1. K2SnGeO4 (#5): LAK CBM effective mass 1.14 m₀
2. Hg2SSe (P3m1): DFT-PBEsol relative energy E_rel (reference: Cm ordering) 1.740 meV atom⁻¹
3. GaScN2 (P3m1): DFT-PBEsol CBM effective mass 0.42 m₀
4. Hf2S3Se, atomically thin sheet, +3% in-plane uniaxial strain perpendicular to the shortest lattice vector, other dimensions fixed: DFT-PBE (remark: without LO-TO splitting) highest optical phonon frequency at Γ 307 1/cm
5. CrFe3 (#123): DFT-PBE (remark: doubtful) V/N 11 A^3/atom
6. Zr3GeO8 (#215): PBEsol+U CBM effective mass 2.06 m₀
7. BN, sheet: DFT (LDA) electron affinity χ 1.5 eV
8. PbAs2S2Te2 (#160), in the unit cell of PbSb2S2Te2: rev-vdW-DF2 average nearest-neighbour interatomic distance 2.874 Å, average distance from the As site to its first coordination shell 2.840 Å
9. VSe2, atomically thin sheet: DFT (LDA) mean density of states in a window of roughly ±0.2 eV centred on E_F 0.746 states/eV per atom, spin polarization around the Fermi energy -9.89 %, maximum local spin moment 0.225 μB
10. InBiS2 (P3m1), at 3 GPa: rev-vdW-DF2 (remark: doubtful) D_calc 5.437 g/cm3, average nearest-neighbour interatomic distance 2.675 Å, minimum distance from S to its nearest neighbors 2.547 Å, first-shell S bond distance (max.) 2.807 Å, volume change -19.44 %
11. NaLiFe2F6 (Amm2), spins alternating (100) planes: DFT-PBEsol maximum local spin moment 3.621 μB, total energy with respect to the ferromagnetically initialised solution -20.59 meV per Fe atom
12. Fe2Co3Ni3 (#47): PET-OMat-S (machine-learned potential) V/N 11 A^3/atom